Calculated properties

optB88-vdW//rev-vdW-DF2 run on ZrCl2 adsorbed on Si-terminated ZrSi2(021) (axes c < a < b) (remark: the same calculation in rev-vdW-DF2 missed its lab check) finished: energy of formation from Zr(s), HCl(g) and H₂(g) = -4.57 eV
r2SCAN-D4/SMD//B3LYP-D4 run on wet-etch step in which HCl in water breaks the Si-O bond of the SiO₂ cluster model Si(OH)₂F-OSi(OH)₃, extra explicit H2O: 3, etchant: 1 mol/L, preassociated, mechanism: associative (remark: this method missed its lab check; the change with temperature is unreliable) finished: log10 k (Eyring, per bond, k in s⁻¹, 80 °C, 1 M preassociated etchant) = -1.4
PBE0-D3(BJ)/SMD//B3LYP-D4 with 12 explicit outer waters run on aqueous reaction of [GeF₃(OH)₂]⁻ with H₂O to give [GeF₃(OH)₃]²⁻ and H⁺ (remark: the same calculation in ωB97M-V/SMD missed its lab check; the method's mean absolute error on like measurements is 2.2 log units) finished: pKa value at 25 °C = 7.0
r2SCAN + transition-state theory run on amorphous gallium zinc oxide (Ga:Zn = 1:2 in atomic ratio) with interstitial hydrogen, number of atoms: 156, sample index: 1 (remark: a learned potential made the glass; not checked against measurements) finished: hydrogen/deuterium diffusion coefficient ratio, D_H/D_D, at 100 °C = 2.7, hydrogen/deuterium diffusion coefficient ratio, D_H/D_D, at 200 °C = 2.2, hydrogen/deuterium diffusion coefficient ratio, D_H/D_D, at 300 °C = 1.9, hydrogen/deuterium diffusion coefficient ratio, D_H/D_D, at 400 °C = 1.7
RPBE//r2SCAN+rVV10 run on hydrogen-terminated silicon (110) with one Si-H bond per top-layer atom, etch step (*Si)(*SiH)2SiH + CF2(g) → (*SiH)2SiH-CF2-*Si (CF2 inserting into the Si-Si back bond), 1.25 nm² surface cell (remark: not checked against measurements) finished: binding energy of the reactant to the surface (negative if bound) = 0.09 eV, product energy relative to the separated reactants = -0.28 eV
PBE0-D3(BJ)/SMD//B3LYP-D4 run on oxidation of the Ge-Si bond in the SiGe cluster model GeH(SiH₃)F-SiH₃ by aqueous peracetic acid, multistep oxidation in 1 M etchant with 3 extra explicit solvent waters (remark: this method missed its lab check; ωB97M-V's barriers for Ge and SiGe are far above those from measured etch rates) finished: maximum Gibbs energy rise from the reactants or any minimum to a later transition state at 25 °C = 75.5 kJ/mol, log10(k_Eyring/s⁻¹) per bond at 25 °C with 1 mol/L etchant = -0.4
rev-vdW-DF2//r2SCAN+rVV10 run on amorphous HfO₂ surface with an OH density of 6.7 nm⁻², reaction WF6 → WF5* + F*, 1.19 nm² supercell (remark: not checked against measurements; one patch of a glass that a learned potential made; other bonds change too) finished: ΔE_rxn (separated reactants → adsorbed products, surface annealed) = -1.69 eV
ωB97M-V/SMD//B3LYP-D4 run on the first transition state in the aqueous cleavage of the Si-O bond of Si(OSiH3)2(NH2)-OSiH3 (a cluster model of silicon oxynitride) by H3PO4, 3 further explicit waters, etchant at 1 mol/L, associative path; at this point: Si-O forms and H transfer finished: Wiberg bond index (WBI) for the Si-O bond to the departing group = 0.75, IAO partial charge of the central Si = 1.90 e, IAO charge q(O) of the leaving atom = -1.00 e, WBI of the forming Si–O bond = 0.23
CCSD(T)//ωB97X-D3(BJ) run on electron-impact dissociative attachment of FeBr(CO) gas forming Fe(CO) and Br⁻ (remark: not checked against measurements; a ground state's spin is unsure) finished: thermodynamic energy threshold E_thr at 0 K = 1.11 eV
LAK on r2SCAN geometries run on amorphous InGaZnO₄ with a low mass density of 5.24 g cm⁻³, Zn atom (bonded to 4 O at 1.88 to 2.43 Å), non-defective cell, melt-quench realization 3 (remark: such values missed their lab check; a learned potential made the glass) finished: ⁶⁷Zn C_Q = 42.2 MHz
B2GP-PLYP-D3(BJ)//ωB97X-D3(BJ) run on gas-phase dissociative electron attachment e⁻ + tBu-dad → (CH3)3CNCHCNC(CH3)3⁻ + H, parent molecule: 1,4-di-tert-butyl-1,4-diazabutadiene (remark: not checked against measurements) finished: thermodynamic energy threshold E_thr at 0 K = 2.91 eV
HSEsol run on α-Al₂O₃, aluminum–oxygen divacancy (V_Al–V_O), lowest-energy configuration for each charge state (remark: not checked against measurements) finished: transition level ε(+/0) measured from the VBM = 1.19 eV, pressure coefficient of ε(+1/0) − E_V = -4 meV/GPa, d(E_C − E_T)/dp, +1/0 level = 54 meV/GPa
r2SCAN+rVV10 run on a free-standing (010) film of 6 cation layers cut from monoclinic (P21/c) Hf0.5Zr0.5O2, Hf and Zr in alternate planes, with 1 × (O added as a peroxide) on each face per 27 Å² cell (remark: not checked against measurements) finished: out-of-plane distance between metal-ion layers 1 and 2, numbered from each free surface and averaged over the two = 2.380 Å, out-of-plane distance between metal-ion layers 2 and 3, numbered from each free surface and averaged over the two = 2.651 Å, out-of-plane distance between metal-ion layers 3 and 4, numbered from each free surface and averaged over the two = 2.587 Å
ωB97M-V//ωB97X-D3(BJ) run on electron-impact cracking of CoOF gas to CoF⁺ + O + 2e⁻ (remark: not checked against measurements; unsure, as CCSD(T) disagrees) finished: thermodynamic energy threshold E_thr at 0 K = 12.82 eV
ωB97M-V/C-PCM//B3LYP-D4 run on B-O bond-breaking step in the etching of borosilicate glass by aqueous HF + H₃O⁺ (cluster model B(OH)₂-OSi(OH)₃), extra explicit H2O: 3, etchant: 1 mol/L, preassociated, mechanism: associative (remark: this method missed its lab check) finished: reactant-complex free energy at 25 °C, referenced to the free reactants = 29.6 kJ/mol, first transition-state free energy with respect to infinitely separated reactants (boron–fluorine bond formation and hydrogen transfer, 25 °C) = 44.9 kJ/mol, Gibbs free energy of the first intermediate (adduct) relative to the separated reactants at 25 °C = 16.6 kJ/mol, ΔG(separated reactants → adduct Int2) at 25 °C = 2.3 kJ/mol, free energy of TS3 with respect to the isolated reactants at 25 °C for B–O bond cleavage with 2 hydrogen transfers = 39.9 kJ/mol, Gibbs free energy of the product complex relative to the separated reactants at 25 °C = 26.3 kJ/mol
r2SCAN+rVV10 run on α-cristobalite SiO₂(101) surface with 4.9 single silanol groups/nm², reaction O-InMe2* + H → O-InMe(CH2)* + H2 (hydrogen abstraction by a radical; following O-H* + InMe3 → O-InMe2* + CH4; the grafted In is bonded to one O and one OH of the surface), 1.63 nm² supercell (remark: not checked against measurements) finished: activation energy E_a measured from the adsorbed state = 0.24 eV, barrier height measured from the separated reactants = 0.22 eV, reverse activation energy relative to the adsorbed products = 0.41 eV, effective barrier with desorption included (largest climb from any state to a later one along the reaction path) = 0.24 eV